First-principles data

Formula  Case  Theory  Remark  Result
slab of Si(110) whose top-layer atoms are each capped with one F  etch step (*Si)(*SiF)SiF2 + HF(g) → (*SiF)SiF3 + *SiH (HF breaking the Si-Si back bond; once the site has reacted with 1 F2), periodic slab with a lateral area of 1.25 nm²  r2SCAN+rVV10  its k-points omit Γ, so the gap may be too wide  calculated gap of the thin slab with its surface states (before the step) 2.02 eV; calculated gap of the thin slab with its surface states (with the products adsorbed) 2.02 eV
SiO2(101) surface in the α-cristobalite phase with a silanol number of 4.9 OH/nm² (single silanols)  etch step (*O)Si(OH)3 + H2O(g) → *OH + Si(OH)4(g) (H2O breaking the last Si-O back bond; once the site has reacted with 2 H2O), periodic slab with a lateral area of 1.63 nm²  HSE06-D3(BJ)//r2SCAN+rVV10  -  calculated gap of the thin slab with its surface states (before the step) 7.71 eV; highest occupied level of the slab (before the step, relative to vacuum) -9.18 eV; lowest unoccupied level of the slab (before the step, relative to vacuum) -1.47 eV; calculated gap of the thin slab with its surface states (at the transition state) 7.10 eV; calculated gap of the thin slab with its surface states (after the step, with any gaseous product gone) 7.46 eV; highest occupied level of the slab (after the step, with any gaseous product gone, relative to vacuum) -8.79 eV